We ran r2SCAN on HSE06 geometries on the Ti-La pair (Ti_Hf–La_Zr) in ordered Hf0.5Zr0.5O2 (space group #7) (polar orthorhombic phase, Hf and Zr in alternate (001) planes, charge -2, spin 1/2, about C1 symmetry, nucleus: O with 1 Ti at 2.10 Å, 2 Zr at 2.13 to 2.26 Å and 1 Hf at 2.21 Å, 2.1 Å from the atom with the most spin) (remark: in a test radical the isotropic part was over 25% off the all-electron value) and found that its isotropic ¹⁷O hyperfine constant A_iso is 0.48 MHz and its anisotropic ¹⁷O hyperfine coupling constant b (A∥ = a + 2b) is -1.52 MHz.

When the N-Al pair (N_O–Al_Ge) in hexagonal germanium dioxide (charge +1, C1 symmetry, local vibrational mode: the 4th highest of 5 found about its light atoms, in a phonon gap) is calculated with r²SCAN, the angle between the c axis and the displacement of the defect N atom is 80 °.

When an O atom (bonded to 2 In and 2 Ga at 1.91 to 2.32 Å) in amorphous In-Ga oxide (In:Ga = 2:1) (defect-free, quenched sample 7) is calculated with r2SCAN with semicore states (remark: such values missed their lab check; a learned potential made the glass), the ¹⁷O C_Q is 2.70 MHz.

We ran RPBE on r2SCAN+rVV10 geometries on ferroelectric orthorhombic (Pca2_1) Hf0.5Zr0.5O2(111) sandwiched between short-circuited Ir(111) electrodes (6 cation planes thick, ordered alloy, fcc Ir strained to fit the film, abrupt single-domain model, polarization counted from cubic fluorite, with 1/2 O removed and 1/2 N added for each outermost cation at its top interface, polarized toward the top interface) (remark: not checked against measurements) and found that its electric field across the film thickness (negative when opposing the polarisation) is -2.1 MV/cm.